r2SCAN+D3(BJ) gives a neutral Se vacancy (VSe) (site 1 of 4) in TiMo3S4Se4 (P3m1) (36-atom supercell) a mean outward shift of the defect site's first shell of neighbours of -0.012 Å and a largest shift of a host atom of 0.068 Å. r2SCAN+D3(BJ) gives the (001) facet of IrBiO4 (P21/c) (11.0-Å-thick slab) a density of states within about 0.2 eV of the Fermi level of 0.549 states/eV per atom.